Ca3Sn2S7 (calcium tin sulfide) in P63, No. 173 by r²SCAN+rVV10 => field gradient Vzz (Ca) 0.75 ×10²¹ V/m², field gradient's asymmetry (Ca) 0.97, quadrupole coupling size (Ca) 0.736 MHz, highest NQR line (Ca) 0.142 MHz
AuRhS2 (gold rhodium sulfide) in R-3m, No. 166 by r²SCAN => mean Bader charge (Au) 0.16 e, mean Bader charge (Rh) 0.64 e, mean Bader charge (S) -0.40 e